r²SCAN gives rhombohedral Hf4C2Te (R-3m, no. 166) a formation energy from the elements of -0.79 eV per atom.

r²SCAN predicts that YGeF7 (P21) has a m_e* at 3° from [10−1] of 0.77 m_e, an electron effective mass along the b axis of 0.81 m_e and a m_e* at 14° from [101] of 0.98 m_e.

r2SCAN+U shifted to the HSE06 gap gives monoclinic VMgP2O7 (C2, no. 5) a refractive index n (λ → ∞) of 1.68, an electronic contribution to the dielectric constant of 2.81, a RI at 589 nm of 1.69, an optical anisotropy Δn in the long-wavelength limit of 0.012, a double refraction for 589 nm light of 0.012 and an Abbe number V_d of 68.

r2SCAN+rVV10 predicts that tetragonal InBa7Sb2O2 (I4/mmm, no. 139) has a computed band gap E_g of 0.00 eV.

r2SCAN with spin–orbit coupling gives SnP2O7 (P-1) a VB spin splitting of 0.00 meV, a VB spin-splitting coefficient α of 0.00 eV Å, a conduction-electron spin splitting of 0.00 meV and a spin-splitting coefficient α for conduction electrons of 0.00 eV Å.

r²SCAN predicts that tetragonal Ag2YLa (P4/mmm, no. 123) has an unscreened Drude plasma energy of 4.54 eV, a lowest principal unscreened plasma frequency of 4.35 eV, a first (lowest) plasmon energy of 11.14 eV, a plasmonic quality factor −ε_1/ε_2 at 633 nm of 0.44, a solar absorptance of an opaque sample of 41 % and a visible light transmittance of a 10 nm film of 43 %.

r²SCAN gives orthorhombic V2TaTlO8 (Pnma, no. 62) an energy above the ground-state hull of 0.0 meV per atom, an E_coh of 6.06 eV per atom, a density of 5.41 g/cm3 and a spin-orbit-corrected formation energy per atom of -2.529 eV per atom.

r²SCAN predicts that cubic AuAgSrBa (F-43m, no. 216) has a NN Ba–Au separation of 3.42 Å and a NN Sr–Ag separation of 3.42 Å.

r2SCAN shifted to the HSE06 gap gives hexagonal Ba4Sb2O9 (P63/mmc, no. 194) a refractive index n (λ → ∞) of 1.85, an electronic contribution to the dielectric constant of 3.43, a RI at 589 nm of 1.88, an optical anisotropy Δn in the long-wavelength limit of 0.007, a double refraction for 589 nm light of 0.009 and an Abbe number V_d of 40.

r²SCAN predicts that orthorhombic InNiCa (Pnma, no. 62) has an imaginary part of the interband dielectric function at 3 eV of 9.1 and an imaginary part of the interband dielectric function at 5 eV of 3.8.

r2SCAN with spin–orbit coupling gives C14H18F2N6O6 (P-1) a VB spin splitting of 0.00 meV, a VB spin-splitting coefficient α of 0.00 eV Å, a conduction-electron spin splitting of 0.00 meV and a spin-splitting coefficient α for conduction electrons of 0.00 eV Å.

r²SCAN predicts that Ba2Mg2Al15 (R-3m) has an Al–Al nearest-neighbor distance of 2.75 Å, a Mg–Mg nearest-neighbor distance of 2.88 Å and a NN Ba–Mg separation of 3.43 Å.